Computed values

L12 GaFe3 (space group Pm-3m), substitutional Pd on the Fe site, 1 in 24 by HSE (remark: doubtful: it includes the strain energy of another functional's geometry) -> substitution energy -0.90 eV
trigonal Mg3Y3Pt2Al intermetallic (space group P31m), neutral Mg-on-Al antisite defect, 54-atom cell by GGA-PBEsol -> density of states within about 0.4 eV of the Fermi level 0.684 states/eV per atom
trigonal CdMgSSe (space group P3m1), neutral H interstitial, 48-atom cell, from the pure elements by LDA (remark: doubtful: it includes the strain energy of another functional's geometry) -> defect formation energy 1.50 eV
monoclinic gold tin antimonide (Au3Sn2Sb2) (space group C2/m), substitutional Li on the Au site (7-fold site), 1 in 12 by GGA-PBEsol -> density of states within about 0.4 eV of the Fermi level 0.415 states/eV per atom
tetragonal PdAu12Ag3 intermetallic (space group P4/mmm) by r²SCAN -> lattice constant a 4.114 Å, lattice constant c 16.34 Å
chalcopyrite GaCuS2 (space group I-42d), substitutional Re on the Ga site, 1 in 8 by r²SCAN -> lattice constant a 5.312 Å, lattice constant c 10.53 Å
ZrTa3V8 (space group P3m1), neutral V vacancy (site 3 of 4), 36-atom cell, from the pure elements by r²SCAN+SOC (remark: doubtful: it includes the strain energy of another functional's geometry) -> defect formation energy 2.56 eV
orthorhombic PdK2F3Cl (space group Amm2), substitutional In on the Pd site, 1 in 4 by r²SCAN -> substitution energy -2.21 eV
orthorhombic Al6PAs5 (space group C222), neutral P-on-Al antisite defect (next to 3 As and 1 P), 48-atom cell by M06 -> calculated gap between filled and empty levels 1.582 eV
tetragonal RhAl3 intermetallic (space group P42/mnm), neutral Al-site vacancy (8-fold site), 32-atom cell, Rh-rich by GGA-PBEsol -> defect formation energy 1.19 eV
monoclinic Na2KPO3S (space group Cm) by HSE -> lattice constant a 7.749 Å, lattice constant b 7.999 Å, lattice constant c 5.490 Å
monoclinic titanium vanadium tungsten silicide (TiV2WSi2) (space group Pm) by PBEsol+DMFT -> largest lasting moment of a d shell in the paramagnet 0.289 μB, largest instantaneous moment of a d shell 1.887 μB, mass enhancement of the quasiparticles 1.201
rhombohedral Fe6IrGa intermetallic (space group R-3m), substitutional Hg on the Ga site, 1 in 4 by BLYP -> density of states within about 0.4 eV of the Fermi level 0.894 states/eV per atom, spin polarisation near the Fermi level -18.68 %, net spin moment of the cell 59.23 μB, largest spin moment on one atom 2.481 μB
tetragonal GaIn4P4As (space group I-4m2) by vdW-DF2 -> hole mass (harmonic mean over directions) 0.071 m_e
trigonal CoPdAu2In intermetallic (space group P3m1), substitutional Mg on the In site, 1 in 6 by r²SCAN -> lattice constant a 4.306 Å, lattice constant c 5.652 Å, mean distance from the doped site to its 11 nearest neighbours 2.942 Å, change in volume per atom -0.415 %
tetragonal ordered Mg0.5Zn0.5S (space group P-4m2), substitutional In on the Zn site, 1 in 8 by r²SCAN -> calculated widest gap near the Fermi level 2.304 eV, calculated gap between filled and empty levels 0.000 eV
tetragonal barium silver zinc germanide (Ba2AgZn4Ge3) (space group P-4m2) by HSE -> density of states within about 0.4 eV of the Fermi level 0.284 states/eV per atom
CoNiAgSb4 (space group C2/m) by LDA -> density of states within about 0.4 eV of the Fermi level 0.546 states/eV per atom
monoclinic lanthanum yttrium chromium nitride (LaYCrN4) (space group P21/m), (1 1 0) facet, 7.6 Å film by GGA-PBEsol -> electron affinity 2.46 eV
tetragonal barium copper silicide (BaCuSi) (space group P4/nmm), (1 0 0) facet, 10.4 Å film by HSE12+SOC -> density of states within about 0.2 eV of the Fermi level 0.260 states/eV per atom
cubic MgRuIrSn intermetallic (space group F-43m) by GGA-PBEsol -> energy of formation -0.28 eV per atom
monoclinic BiSeI (space group P21/m), nanosheet, 1 layer by LAK -> ionization potential 6.30 eV [measured: BiSeI (Pnma): ionisation energy = 6.3 eV (approximate, BiOI contamination on sample surface)]
CsCrSe2 (space group R-3m), neutral Se vacancy, 52-atom cell by GGA-PBEsol -> net spin moment of the cell 41 μB, largest spin moment on one atom 3.283 μB
orthorhombic MoRh2Co intermetallic (space group Pmm2) by HSE -> calculated band gap 0.00 eV
La3MnGaS7 (space group P63), As substituting for S (site 1 of 3), 1 in 14 by GGA-PBEsol (remark: not the ground state) -> calculated widest gap near the Fermi level 0.267 eV
InAl3P3As (space group C2), neutral Al vacancy (next to 1 As and 3 P), 48-atom cell, from the pure elements by r²SCAN -> defect formation energy 3.86 eV
cubic Ba2PoMnO6 (space group Fm-3m), (1 1 0) facet, 5.8 Å film by HSE12 (remark: not the ground state) -> net moment 0.30 μB per atom
triclinic Zn3Cd3S5Se (space group P1) by r²SCAN -> lattice constant a 3.994 Å, lattice constant b 6.648 Å, lattice constant c 10.57 Å
In4GaTe3Se2 (space group R-3m) by GGA-PBEsol (remark: without LO-TO splitting) -> top optical phonon 134 cm⁻¹
monoclinic strontium silver germanide (SrAg4Ge2) (space group P2/m), neutral Ge-site vacancy, 28-atom cell by r²SCAN -> mean outward shift of the defect site's first shell of neighbours -0.047 Å, largest shift of a host atom 0.089 Å
orthorhombic cesium silver fluoride (Cs3AgF4) (space group Immm), (1 0 0) facet, 6.0 Å film by r²SCAN+rVV10 -> ionization potential 2.93 eV
hexagonal strontium copper phosphide (SrCuP) (space group P-6m2), neutral Cu-on-P antisite defect, 24-atom cell by MS-PBEl -> density of states within about 0.4 eV of the Fermi level 0.327 states/eV per atom